Calculated properties

Compound, System, Functional, Remark, Initial-state ΔBE(Zn 1s) vs. the Zn mean in the defect-free film [eV], Change in the atom's initial-state Zn 1s binding energy on introducing the defect [eV]
amorphous InGaZnO4 generated with a cooling rate of 3 K/ps, "Zn atom (bonded to 4 O and 1 H; to 4 O without the defect; 1.94 Å from the defect) at interstitial H (charge -1; as H on metal; nearest metals In at 1.8 Å, Zn at 1.9 Å, Zn at 2.1 Å, Zn at 2.3 Å and In at 3.2 Å)", r2SCAN, "not checked against measurements; a learned potential made the glass; usually not the lowest form at this charge; includes a lasting rearrangement of the glass; without the cell's charged background, about 0.2 eV higher per unit of positive charge; with the core hole its sign may differ", 0.36, 0.39